Calculated properties

[RPBE on r2SCAN+rVV10 geometries] single Re atom on a freestanding h-BN sheet, one layer thick, with one B atom removed (remark: the same calculation in r2SCAN+rVV10 missed its lab check; a second code binds it more weakly): depth of the deepest binding site below the free-atom energy (positive if bound) = 8.30 eV, energy of the transition state for crossing the sheet, with the free atom as zero = -7.00 eV
[RPBE//rev-vdW-DF2] NO* on Hf/N-terminated HfN(100), 1.03 nm² cell (remark: not checked against measurements; the surface itself rearranges; at best metastable in rev-vdW-DF2; a structure isn't fully relaxed; may be far too high, as forms that rebuild the surface were set aside): mean energy of adsorption per adsorbed species at 7.8 nm⁻² (more negative = stronger binding, zero = unbound) = -1.80 eV
[HSE06 ΔSCF on r2SCAN+rVV10 geometries] adsorbate-free Si(100) with buckled Si-Si dimers in a p(2×2) arrangement, C atom (bonded to 3 H and C; one of 4 alike) of intact adsorbed SiH3(NiPr2), coverage 0.85 per nm² (remark: not checked against measurements; at best metastable, as a reacted form is lower): ΔBE(C 1s) vs. C bonded to 3 H and C in SiH₃(NiPr₂)(g) = -0.32 eV
[one-shot HSE06 on r2SCAN+rVV10 orbitals and geometries] vacuum-separated Hf₀.₅Zr₀.₅O₂ (101) slab containing 8 cation planes and constructed from the tetragonal structure (space group P42/nmc), indexed on a 3.6 × 3.6 × 5.2 Å cell, Hf and Zr in alternate planes, with 4 × (O replaced by 2 F) on each face per 45 Å² cell (remark: not checked against measurements): bulk energy of the parent phase with respect to monoclinic P21/c bulk = 125.9 meV per cation
[B2GP-PLYP-D3(BJ)//ωB97X-D3(BJ)] vapor-phase elimination of atomic Cl from FeCl₂(CO)₂ to give FeCl(CO)₂ (remark: not checked against measurements; a ground state's spin is unsure; spin-contaminated): BDE at 0 K = 3.39 eV
[LAK on r2SCAN geometries] amorphous In-Ga-Zn-O (In:Ga:Zn = 1:1:2), Zn atom (bonded to 4 O; 3.17 Å from the defect) at an O vacancy (charge 0; the missing O was bonded to 1 Ga and 2 Zn; nearest metals Ga at 1.5 Å, Zn at 1.6 Å, Zn at 1.7 Å, Zn at 3.2 Å and Ga at 3.3 Å) (remark: such values missed their lab check; a learned potential made the glass): ⁶⁷Zn NMR quadrupolar coupling parameter C_Q = -24.5 MHz
[r2SCAN+rVV10] La-substituted polar orthorhombic HfO₂ with La on 6.25% of cation sites and 1.56% of the O sites vacant to compensate it, (111) film at -2% biaxial strain, one quasi-random Hf30La2O63 cell: Q_Bader(La), mean = 2.13 e, Q_Bader(Hf), mean = 2.72 e, Q_Bader(O), mean = -1.36 e
[PBEsol ΔSCF on HSE06 geometries] all-amorphous ZrO₂-on-SiO₂ stack, mean line of the regular Zr atoms inside the amorphous ZrO2 in a stack (remark: one small model of the interface): ΔEB(Zr 3d) relative to ZrF₄(g) (solid from E_VBM of a-ZrO₂, gas from E_vac) = -10.85 eV
[rev-vdW-DF2//r2SCAN+rVV10] bare Ru(0001), reaction [C5H6O2]H* + HfCp(NMe2)3 → [C5H6O2]Hf(C5H5)(NMe2)2* + HNMe2 (HfCp(NMe2)3 = (cyclopentadienyl)tris(dimethylamido)hafnium) at a full inhibitor layer of acetylacetone (enol) (bound by Hacac → C5H7O2* + ½ H2; 2.5 per nm²), less one molecule per cell,, 1.57 nm² cell (remark: not checked against measurements): ΔETS (vs. separated reactants) = -0.66 eV, activation energy from the adsorbed state = 0.27 eV, final-state energy with products adsorbed, relative to reactants at infinite separation = -1.09 eV, reaction energy between isolated reactants and isolated products = -0.72 eV
[RPBE//rev-vdW-DF2] N₂H₄(ads) → NH₂NH(ads) + H(ads) on MeCp-covered Ir(111) (1.9 MeCp/nm²), 1.61 nm² cell (remark: not checked against measurements): energy change of the surface reaction, each species adsorbed on its own = 0.07 eV
[DFT-r2SCAN] WSi₂ (tungsten silicide) in I4/mmm, C11b structure, in shear on (110) along [1-11], other stresses relaxed: strain energy at 1.4% shear strain = 1.7 meV/atom, strain energy at 3.5% shear strain = 10.5 meV/atom, strain energy at 7% shear strain = 41.3 meV/atom, strain energy at 10.5% shear strain = 90.7 meV/atom, strain energy at 14% shear strain = 155.6 meV/atom, strain energy at 17.5% shear strain = 232.1 meV/atom
[optB88-vdW//rev-vdW-DF2] reaction chain-C6* → CCCCC* + C* on Si-terminated tetragonal MoSi2(112), chain-C6: a chain of bare carbon atoms (remark: the same calculation in rev-vdW-DF2 missed its lab check; the surface itself rearranges; only an estimate, as no saddle converged): activation energy (Ea) relative to the adsorbed reactant state = 1.82 eV